| Compound | System | Functional | Remark | Quadrupole coupling C_Q of ¹⁷O [MHz] |
|---|---|---|---|---|
| a-InGaZnO₄ at a low density of 4.75 g/cm³ | O atom (bonded to 2 Ga and 1 Zn; 3.14 Å from the defect) at interstitial H (charge -1; as a hydroxyl; nearest metals Zn at 2.6 Å, Zn at 2.6 Å, In at 2.7 Å, Ga at 2.8 Å and Ga at 3.1 Å) | LAK on r2SCAN geometries | such values missed their lab check; a learned potential made the glass; metals trap two of the electrons, and in HSE06 such forms are almost never as stable as charge +1 | -4.08 |